With r2SCAN molecular dynamics, we obtain for one impact of a neutral 25 eV He atom on bare W(100) surface (incident along the normal, on a line that passes 1.41 Å from W at the top and 1.74 Å from W at the top, slab at 0 K) (remark: not checked against measurements; one trajectory, not a mean) a number of substrate bonds left broken of 0.00. With r2SCAN molecular dynamics, we obtain for one impact of a neutral 4 eV Xe atom on bare Pt(111) (incident at 45° from the normal, on a line that passes 1.59 Å from Pt at the top and 1.69 Å from Pt at the top, slab at 0 K) (remark: not checked against measurements; one trajectory, not a mean) a number of substrate bonds left broken of 0.00.